Simulation summary

ZnAuHf in #194 | r2SCAN | Fermi-level DOS projected onto Hf 5d orbitals (per eV per Hf atom) 0.93 | Fermi-level DOS projected onto Au 5d orbitals (per eV per Au atom) 0.089 | Fermi-level DOS projected onto Zn 3d orbitals (per eV per Zn atom) 0.011
Ti4GaC2Bi in #187 | r2SCAN | DOS at EF with SOC 0.39 per eV per atom
TiFe4Al8 in I4/mmm | r2SCAN | Re εr at 633 nm wavelength 1.6 | imaginary part of the dielectric constant at a wavelength of 633 nm 15
MnMgAc2O6 in #225 | r2SCAN+U | magnetization M 0.00 μ_B/atom
C28H34Cl4Cu2N4O2 in #1 | r2SCAN+rVV10 | enthalpy of formation -0.19 eV per atom
GaZrRh2 in #139 | r2SCAN (remark: metallic, and in good metals electrons carry most of the heat) | electronic thermal conductivity LσT at 300 K (Wiedemann–Franz) 40 W/(m·K) | Pugh's ratio B/G 2.62 | vl 5.51 km s⁻¹ | S-wave velocity VS 2.77 km s⁻¹ | vm 3.11 km s⁻¹ | Debye temperature θD 371 K | amorphous limit of the lattice thermal conductivity 0.99 W/(m·K)
Nb2CoRa3O9 in #164 | r2SCAN+U | enthalpy of formation -2.96 eV per atom
Pd3FeO6 in #65 | r2SCAN+U | 3d-projected electron count per Fe site in the occupied bands 6.1 | VBM-referenced center of mass of the occupied Fe 3d partial DOS -3.39 eV | 4d-projected electron count per Pd site in the occupied bands 8.1 | VBM-referenced center of mass of the occupied Pd 4d partial DOS -3.83 eV | 2p-projected electron count per O site in the occupied bands 4.9 | VBM-referenced center of mass of the occupied O 2p partial DOS -4.33 eV
SnPd5P in #123 | r2SCAN | DOS at EF with SOC 0.43 per eV per atom
La2Pd3ZnSn4 in P-4m2 | r2SCAN | DOS at EF with SOC 0.38 per eV per atom
Au3Cs2Sb4 in #69 | r2SCAN+rVV10 | main component Vzz of the EFG tensor at Cs -5.93 ×10²¹ V/m² | Cs-site field-gradient asymmetry parameter 0.75 | magnitude of e²qQ/h at the Cs site 0.492 MHz | highest-frequency Cs NQR line 0.099 MHz | main component Vzz of the EFG tensor at Sb 14.3 ×10²¹ V/m² | Sb-site field-gradient asymmetry parameter 0.33
Al2NiZr3C in #227 | r2SCAN | perceptual lightness L* 77 | a* coordinate in CIELAB color space 0.00 | CIELAB b* 6 | metric chroma C*ab 6